First-principles data

DFT (PBEsol) predicts that zinc at a substitutional site in γ-iron (1 out of 27) (remark: doubtful) has a density of states within about 0.4 eV of the Fermi level of 1.384 states/eV per atom, a spin polarisation near the Fermi level of 1.16 %, a net spin moment of the cell of 7.383 μB and a largest spin moment on one atom of 1.246 μB.
HSE06 hybrid DFT gives a neutral vacancy on the aluminum sublattice in rhombohedral CaCuZnAl (space group R3m, #160) (32-atom simulation cell) a density of states within about 0.4 eV of the Fermi level of 0.351 states/eV per atom.
DFT (PBEsol) predicts that Ir substituting for Al (6-fold site) in delta-Pd2Al3 (space group P-3m1) (1 in 18) has a density of states within about 0.4 eV of the Fermi level of 0.337 states/eV per atom.
r2SCAN meta-GGA gives a rhombohedral CoAg2Cu(11-20) slab (space group R3m, #160) (5.4 Å thick) a largest spin moment on one atom of 2.078 μB.
MS-PBEl gives a neutral silicon interstitial in hexagonal magnesium silicide (Mg2Si) (space group P-62m, #189) (54-atom simulation cell) a density of states within about 0.4 eV of the Fermi level of 0.140 states/eV per atom.
BEEF-vdW gives Cd substituting for In in Hf6PdIn2 (space group P-62m) (1 in 6) a density of states within about 0.4 eV of the Fermi level of 1.006 states/eV per atom.
MS-PBEl predicts that the (010) surface of K2HgTe2 (space group C2/m) (10.6 Å film) (remark: doubtful: it includes the strain energy of another functional's geometry) has a surface energy of 0.08 J/m2.
r2SCAN0 predicts that tetragonal Cs2RuF2I4 (space group I4/mmm, #139) has a largest spin moment on one atom of 1.808 μB.